Calculations on H_i× in Hf6NiSe2 in P31m (27-atom simulation cell, with respect to the elemental phases) with HSE (remark: doubtful: it includes the strain energy of another functional's geometry) yield a ΔEf of -0.21 eV. Calculations on Te_Sc× (site 1 of 2) in Sc4C2SbTe in P-6m2 (32-atom simulation cell, with respect to the elemental phases) with HSE (remark: doubtful: it includes the strain energy of another functional's geometry) yield a ΔEf of 4.70 eV. With GGA-PBEsol, we obtain for V_Nb× (6-fold site) in Nb4InC2O in P-6m2 (32-atom simulation cell, with respect to the elemental phases) a ΔEf of 1.07 eV. With r2SCAN+SOC, we obtain for a neutral C vacancy (next to 2 Nb, 3 Ta and 1 V) in Ta3NbV2C3 in Cm (27-atom cell, from the pure elements) (remark: doubtful: it includes the strain energy of another functional's geometry) a ΔEf of 2.94 eV. Calculations on V_Ta× (site 1 of 3) in Ta3Nb3AsP5 in Cm (36-atom simulation cell, with respect to the elemental phases) with MS-B86bl (remark: doubtful: it includes the strain energy of another functional's geometry) yield a ΔEf of 4.00 eV. With HSE, we obtain for a neutral Sn vacancy in Cd2Sn2PSb3 in C2 (32-atom cell, from the pure elements) (remark: doubtful: it includes the strain energy of another functional's geometry) a ΔEf of 1.06 eV. Calculations on a neutral In vacancy in Ti3InS6 in R-3 (40-atom cell, from the pure elements) with PET-MAD-S 1.6 (machine-learned potential) yield a ΔEf of 0.54 eV. Calculations on V_La× (12-fold site) in La3Al4Si6 in P-3m1 (52-atom simulation cell, with respect to the elemental phases) with GGA-PBEsol (remark: doubtful) yield a ΔEf of 4.15 eV. Calculations on V_Sr× in SrAu2Al2 in P4/nmm (40-atom simulation cell, with respect to the elemental phases) with r²SCAN yield a ΔEf of 3.48 eV. Calculations on V_N× (next to 1 Ge) in Y6ZnGeN8 in P-42m (32-atom simulation cell, with respect to the elemental phases) with HSE (remark: doubtful: it includes the strain energy of another functional's geometry) yield a ΔEf of 2.46 eV. Calculations on a neutral H interstitial in KCuF3 in Pm-3m (40-atom cell, from the pure elements) with r²SCAN yield a ΔEf of 2.70 eV. With HSE, we obtain for V_O× (3-fold site) in ZnBi2MnO6 in R3 (30-atom simulation cell, with respect to the elemental phases) a ΔEf of 2.92 eV.